First-principles data

formula; space group; case; theory; remark; result
wurtzite GaN; P6_3mc; Mn(Ga)-N(i), charge -1, spin 2, about Cs symmetry, nucleus: N with 1 N at 1.41 Å, 2 Ga at 1.85 to 2.02 Å and 1 Mn at 1.92 Å, part of the defect, 1.92 Å from the atom with the most spin, mean of 2 alike; r2SCAN on HSE06 geometries; in a test radical the isotropic part was over 25% off the all-electron value; "¹⁴N isotropic hyperfine coupling constant -0.70 MHz; axial part b of the ¹⁴N hyperfine interaction (A∥ = a_iso + 2b) -1.64 MHz"
rearranged clean β-Si3N4(0001) following N → 3 Br substitution at 2.0 sites/nm²; -; 1.50 nm² cell; r2SCAN+rVV10; a rebuilt layer, which a real surface needn't reach; "avg. Bader partial charge, added Br on 1 Si -0.72 e; ⟨d(Br–Si)⟩ for added Br bonded to 1 Si 2.197 Å"
gas-phase dissociative ionization e⁻ + MnCp(CO)(PF3) → MnCp(CO) + PF3⁺ + 2 e⁻; -; -; ωB97M-V//ωB97X-D3(BJ); "not checked against measurements; a ground state's spin is unsure"; minimum energy thermochemically required for the reaction at 0 K 12.25 eV
adsorbate-free W(110); -; "surface W atom (bonded to 10 W, and to O and Si of the adsorbate; 0.1 Å above the adsorbate-free surface's top heavy atom) beside intact adsorbed Si(OEt)4, coverage 0.88 per nm²"; r2SCAN ΔSCF on r2SCAN+rVV10 geometries; "its lab check passed, but had no case like this; partly dissociated, with a bond stretched by over 18%; at best metastable, as a reacted form is lower"; "W 4f7/2 binding energy (referenced to the Fermi level, calibrated to one measured line) 31.24 eV; W 4f7/2 BE shift from the substrate signal -0.15 eV; initial-state contribution to the substrate-referenced tungsten 4f7/2 binding-energy shift -0.04 eV; final-state term of ΔEB(W 4f7/2) relative to the substrate peak -0.11 eV"
clean monoclinic HfO2(001) slab; -; "surface Hf atom (bonded to 6 O, and to F of the adsorbate; 1.1 Å below the adsorbate-free surface's top heavy atom; Hf-O 1.97 to 2.62 Å, Hf-adsorbate F 2.16 Å) beside reacted hexafluorobutadiene (split into C4F4 (on Hf and O) and 2 × F (on Hf)), coverage 0.95 per nm²"; HSE06 ΔSCF on r2SCAN+rVV10 geometries; "its lab check passed, but had no case like this; the surface is metastable, as it has a lower form; other products may be lower; less sure for a transition metal in a compound"; Hf 4f7/2 BE shift from the substrate signal -0.30 eV
(0001)-oriented wurtzite-phase ZnO, surface-hydroxylated to 5.6 bridging OH groups/nm²; -; "surface Zn atom (bonded to 3 O, and to O of the adsorbate; 1.2 Å below the adsorbate-free surface's top heavy atom) beside the adsorbed product of the step O-SnCl3* + H2O → O-SnCl2(OH)* + HCl (earlier: SnCl4 binds at O-H and loses Cl as HCl), coverage 0.92 per nm²"; PBEsol ΔSCF on r2SCAN+rVV10 geometries; "its lab check passed, but had no case like this; the slab has an unscreened polarization field; the slab's own field lowers the top's lines by roughly 0.2 eV against the substrate's; its calibration, in a metal, may not carry over; the product may have lower forms"; Zn 2p3/2 core ionization energy (relative to the vacuum level of the surface with no adsorbate, calibrated using one experimental peak) 1024.28 eV
(101) surface of α-cristobalite SiO2 with 4.9 Q³ silanols/nm²; -; "band of the rock of CH3 bonded to C (mixed with the rock of CH2 bonded to C and N; the 2nd highest in wavenumber of 3 such; one mode per cell) at the reacting site after the step O-H* + SiMe3(NEt2) → O-SiMe2(NEt2)* + CH4, 1.6 nm² cell"; r2SCAN+rVV10; "such values missed their lab check in r2SCAN+rVV10; the product may have lower forms"; harmonic vibrational wavenumber ν̃ 1143 1/cm
alpha-Al2O3; R-3c; F on O's site next to Hf on Al's site, charge +1, spin 1/2, about C1 symmetry, nucleus: Al with 6 O at 1.84 to 2.00 Å, 3.61 Å from the atom with the most spin; r2SCAN on HSE06 geometries; -; "²⁷Al quadrupolar coupling constant -3.96 MHz; local spin population from Voronoi analysis 0.004 electrons"
HfZrO4; Pc; F(O)-W(Hf), polar orthorhombic phase, Hf and Zr in alternate (001) planes, charge -1, spin 1, on the O site with 2 Hf and 1 Zr at a mean 2.11 Å, about C1 symmetry, nucleus: O with 2 Zr at 1.99 to 2.10 Å and 1 W at 2.06 Å, 2.06 Å from the atom with the most spin; r2SCAN on HSE06 geometries; -; local spin population from Voronoi analysis 0.095 electrons
RhAl; Pm-3m; Ti solute, rich limits set by the pure elements or spontaneous vacancies, ignoring other compounds; RPBE on r2SCAN geometries; "the same calculation in r2SCAN missed its lab check; this route is in doubt"; "equilibrium activation energy Q for diffusion via Rh vacancies in the Rh-rich limit, measured from its lowest-energy site 8.12 eV; Al-rich equilibrium activation enthalpy of diffusion via V_Rh, with its most stable site as the zero of energy 3.36 eV"
Al8Mo3; C2/m; C(i)-V(Al), vacancy on the 4i Al site whose nearest neighbor is Mo at 2.55 Å, cell with β = 101°; DFT (r2SCAN); not checked against measurements; "defect formation energy relative to the lowest-energy C site at the Al-rich limit where a native defect becomes spontaneous 1.17 eV; defect formation energy relative to the lowest-energy C site at the Mo-rich limit where a native defect becomes spontaneous 0.13 eV; formation energy relative to the most stable C site, at the midpoint of the chemical potential range 0.65 eV"
a shorted capacitor of tetragonal (P4mm) BaTiO3 (001) on SrO-ended SrRuO3(001) and under SrO-ended SrMoO3(001); -; 17 cation planes thick, ending in TiO2, cubic perovskite SrRuO3 and cubic perovskite SrMoO3 strained to fit the film, abrupt single-domain model, polarized away from the top interface, reached by spontaneous reversal from the opposite polarity; PBEsol on r2SCAN+rVV10 geometries; "the same calculation in HSE06 missed its lab check; sensitive to the k-mesh; sensitive to spin; a band edge is near the Fermi level in r2SCAN+rVV10, so carriers may spill into the film"; "n-type Schottky barrier with polarisation pointing away from the interface 0.26 eV; n-type Schottky barrier with polarisation pointing towards the interface 0.02 eV; hole barrier height for polarization directed away from the interface 1.56 eV; Schottky barrier for holes ΦBp (P toward the contact) 1.80 eV"